Simulation summary

1. bare α-Al2O3(1-102), recoil ejection of O from the surface, kick along the outward normal to the O atom, which has 4 O-Al bonds to the surface and lies 0.92 Å below the highest atom, 1.22 nm² cell at 0 K, one trajectory after a recoil of 13.66 eV: r2SCAN molecular dynamics rise of the O (at 42.47 fs) 3.56 Å, rise of the O (at 54.51 fs) 4.08 Å, rise of the O (at 67 fs) 4.52 Å, rise of the O (at 84.7 fs) 5.01 Å, rise of the O (at 105.7 fs) 5.50 Å
2. a (101) superlattice of rutile TiO2 and SnO2, 3 and 1 cation planes in turn, stress-free: r2SCAN+rVV10 (remark: not checked against measurements; the rutile cell can't hold a distortion that may lower it) energy relative to 0.75 rutile TiO2 + 0.25 rutile SnO2 55.5 meV per formula unit
3. As in place of one Zr atom 4.6 Å below the Si-terminated ZrSi2(021) surface, axes c < a < b: rev-vdW-DF2 (remark: this method missed its lab check on pure metals; metastable, as a structure with a displaced host atom lies lower) substitution energy (As taken from gaseous AsH3 minus 3/2 H2, Zr returned to solid Zr) 3.39 eV
4. indium zinc oxide (amorphous, 1 In per 2 Zn), O atom (bonded to 1 In and 3 Zn; 3.47 Å from the defect) at an O vacancy (charge +2; the missing O was bonded to 1 In and 3 Zn; nearest metals Zn at 1.8 Å, In at 2.5 Å, Zn at 2.5 Å, Zn at 2.6 Å and In at 3.3 Å): HSE06 on r2SCAN geometries (remark: such values missed their lab check; a learned potential made the glass; includes a lasting rearrangement of the glass) quadrupole coupling C_Q of ¹⁷O 1.02 MHz
5. (100)-oriented δ-ZnCl₂ surface, reaction Zn* + 2 Cl* + 2 PEt3(g) → Zn vacancy + ZnCl2(PEt3)2(g) at a top Zn atom (originally bonded to 4 Cl), 1.82 nm² cell: rev-vdW-DF2//r2SCAN+rVV10 (remark: not checked against measurements) overall reaction energy per atom removed 0.10 eV
6. non-crystalline Ga₂O₃, O atom (bonded to 3 Ga; 3.39 Å from the defect) at an O vacancy (charge 0; the missing O was bonded to 4 Ga; nearest metals Ga at 2.0 Å, Ga at 2.1 Å, Ga at 2.3 Å, Ga at 2.3 Å and Ga at 3.1 Å): r2SCAN meta-GGA (remark: not checked against measurements; a learned potential made the glass; with the core hole its sign may differ) initial-state O 1s binding-energy shift (relative to its element's mean in the defect-free film) -0.53 eV, initial-state O 1s binding-energy shift (relative to the same atom without the defect) -0.27 eV
7. N_O-H complex near the a-Al₂O₃/a-InGaZn₄O₇ interface, 2.2 Å into the amorphous InGaZn4O7 from interface 1: HISS (remark: one site in one model; shallow levels aren't counted; the passivant doesn't stay bonded at the defect; includes a wider rearrangement of the stack; a more oxidized form may be more stable; its depth differs with its charge) stable charge with the Fermi level at the VBM of amorphous InGaZn4O7 6 e, stable charge with the Fermi level at the CBM of amorphous InGaZn4O7 0.00 e
8. monoclinic hafnia (P2₁/c), interstitial H atom neighboring a Sc substitutional on Hf (Hᵢ–Sc_Hf), charge -1, spin 1/2, about C1 symmetry, nucleus: Hf with 7 O at 2.04 to 2.26 Å, 5.79 Å from the atom with the most spin: HSE06 hybrid DFT (remark: this charge is never the stable one) net spin on the atom (in its Voronoi cell) 0.011 electrons, net s spin on the atom (in its PAW sphere) 0.001 electrons, net d spin on the atom (in its PAW sphere) 0.011 electrons
9. boron nitride (BN) (F-43m), B vacancy neighboring an O substitutional on N (V_B–O_N), charge 0, spin 1, about C3v symmetry, nucleus: B with 4 N at 1.52 to 1.58 Å, 1.52 Å from the atom with the most spin, mean of 6 alike: HSE06 hybrid DFT (remark: in a test radical the isotropic part was over 25% off the all-electron value) isotropic ¹¹B hyperfine coupling a -7.25 MHz, axial ¹¹B hyperfine coupling b (A∥ = a + 2b) 1.43 MHz
10. hexagonal gallium nitride, Mn substitutional on Ga neighboring a Mg substitutional on Ga (Mn_Ga–Mg_Ga), charge 0, spin 3/2, about Cs symmetry, nucleus: Ga with 4 N at 1.94 to 1.98 Å, 3.17 Å from the atom with the most spin, mean of 2 alike: DD-PBE0 on HSE06 geometries (remark: the isotropic part lacks core polarization) isotropic ⁶⁹Ga hyperfine coupling a 12.9 MHz, axial ⁶⁹Ga hyperfine coupling b (A∥ = a + 2b) 0.75 MHz
11. O diffusion along the coincidence interface of Ir(111) with O-terminated α-quartz SiO2(0001), matched at 13:4 surface cells, rotated by 13.9°, SiO2 strained by -0.4% and -0.4%: r2SCAN meta-GGA (remark: this method missed its lab check; an idealized interface; metastable, as the host can rebuild around the defect) segregation energy from its most stable site in bulk Ir (negative if bound) -2.92 eV
12. 2H-aluminum nitride, B substitutional on Al neighboring a B substitutional on Al (B_Al–B_Al), charge +1, C1 symmetry: HSE06 at r2SCAN's lattice mean distance from B to 3 N neighbours (for the defect's B with the shorter distance to its nearest N) 1.523 Å, mean distance from B to 3 N neighbours (for the defect's B with the longer distance to its nearest N) 1.632 Å
13. first transition state in the aqueous cleavage of the Si-N bond of Si(NH2)(OH)2-NH2 (a cluster model of silicon nitride) by HO2⁻ (keeping its O-O bond), 3 further explicit waters, etchant at 1 mol/L, associative path; at this point: Si-O forms: B3LYP-D4/C-PCM Si-N distance (bond to the leaving group) 1.748 Å, magnitude of the imaginary frequency 55 cm-1, Si-O distance (forming bond) 2.679 Å, angle between the forming bond and the bond to the leaving group 77 degrees
14. Sb-on-Si substitution at the coincidence heterointerface of Pnma NiSi(010) and bilayer graphene (BLG), substituting on the most open Si site, one solute atom per 1.13 nm², matched at 4:21 surface cells, rotated by 12.6°, graphene strained by 2.4% and 1%: r2SCAN+rVV10 (remark: not checked against measurements; an idealized interface, with no sites tried inside the graphene) segregation energy from a substitutional site in bulk NiSi (negative if bound) -2.20 eV
15. unsupported (210) thin film of brookite-phase TiO₂ with 4 cation layers, indexed on a 9.2 × 5.4 × 5.1 Å cell, with 4 H2O taken up on each face per 73 Å² cell: r2SCAN+rVV10 (remark: not checked against measurements; sensitive to the arrangement of H) mean bond length of OH bound to 2 cations (at the face with the lower vacuum level) 2.07 Å, mean Bader charge of OH bound to 2 cations (at the face with the lower vacuum level) -0.64 e, mean bond length of H2O bound to 1 cation (at the face with the lower vacuum level) 2.18 Å, mean Bader charge of H2O bound to 1 cation (at the face with the lower vacuum level) 0.04 e
16. isolated Al adatom at the B-type step (triangular microfacet) on Ir(111): RPBE (remark: the same calculation in r2SCAN+rVV10 missed its lab check on metal adatoms) adsorption energy at the step's foot, from the free atom (negative if bound) -4.828 eV
17. a 6-atom Re cluster on monolayer MoS2, unreacted with the surface: HSE06+D3(BJ)//r2SCAN+rVV10 (remark: the same calculation in r2SCAN+rVV10 missed its lab check; the program warned about an electronic state) energy of the heaped or upright form less the flat-lying form -2.37 eV
18. platinum silicide (PtSi) (Pnma), MnP-type structure, axes b < a < c, in tension along [001], other stresses relaxed: r2SCAN meta-GGA (remark: in r2SCAN the structure is unstable, or nearly so, even before it's strained) transverse strain (along [100], at 12.5% tensile strain) -3.2 %, transverse strain (along [100], at 13.1% tensile strain) -3.4 %
19. In-P hydrolysis step in acidic wet etching of InP (modeled by the In(OH)₂(H₂O)-PH₂ cluster) with aqueous H₃O⁺, 4 further explicit waters, etchant at 1 mol/L, hydrolysis: ωB97M-V/SMD//B3LYP-D4 (remark: this method missed its lab check; includes the metal's uptake of water; the metal may hold too few waters) electronic energy of the reactant complex relative to the separated reactants -125.1 kJ/mol, electronic energy of the first transition state relative to the separated reactants (H transfer) -19.2 kJ/mol, electronic energy of the intermediate relative to the separated reactants (with the bond whole and no new group other than water on the metal) -84.6 kJ/mol, electronic energy of the second transition state relative to the separated reactants (In-P breaks) -68.3 kJ/mol, electronic energy of the product complex relative to the separated reactants -81.6 kJ/mol
20. reaction Ru(acac)2(CO)2* → Ru(acac)2(CO)* + CO* on Ru(10-15) precovered with 1.2 acac per nm², 1.69 nm² cell, acac: acetylacetonate: harmonic transition-state theory on RPBE//rev-vdW-DF2 (remark: may be too fast, as any rise to the separated fragments isn't counted; the reactant is unbound in this method, so this means little) log10 of the forward rate constant in s⁻¹ (200 °C) 13.0, log10 of the forward rate constant in s⁻¹ (300 °C) 13.1, log10 of the forward rate constant in s⁻¹ (400 °C) 13.1
21. alpha-quartz silica, Mg substitutional on Si neighboring a F substitutional on O (Mg_Si–F_O), net spin 1 μB at charge 0 and 0 μB at charge -1: DD-r2SCAN mass-weighted displacement ΔQ between the charge states (0/-1) 2.48 amu^½ Å, largest displacement of an atom between the charge states (0/-1) 0.22 Å
22. (Zn, Hf)-codoped w-Al₀.₆₇Sc₀.₃₃N with Zn on 2.08% and Hf on 2.08% of cation sites, stress-free, one quasi-random Al30Sc16HfZnN48 cell, uniform polarization reversal through the layered hexagonal structure: r2SCAN+rVV10 volume per cation site (at the transition state) 22.23 Å³, c/a ratio (at the transition state) 1.291, calculated band gap (at the transition state) 2.11 eV
23. glassy GeSe₂, reaction Ge-Se + H2O → Ge-OH + H-Se of one molecule with one Ge-Se bond, at one 2.34 Å bond picked for a low transition state, with the attacked Ge bonded to 4 Se, and the leaving Se to 2 Ge at an angle of 103° to the bond: transition-state theory on r2SCAN+rVV10 (remark: not checked against measurements; a learned potential made the glass; may be several orders of magnitude too high; the highest of 2 saddles; rough, as the saddle's unstable mode wasn't resolved; no tunnelling or back reaction) log10 of the rate constant in s⁻¹ (once the molecule is beside the bond, 25 °C) 7.1, log10 of the rate per bond in s⁻¹ (in equilibrium with the gas at 1 bar, 25 °C) -1.3
24. cubic gallium arsenide, As vacancy neighboring a Si substitutional on Ga (V_As–Si_Ga), charge +1, spin 1/2, about Cs symmetry, nucleus: Ga with 4 As at 2.44 to 2.49 Å, 4.04 Å from the atom with the most spin, mean of 2 alike: r2SCAN on HSE06 geometries (remark: this charge is never the stable one) net spin on the atom (in its Voronoi cell) 0.027 electrons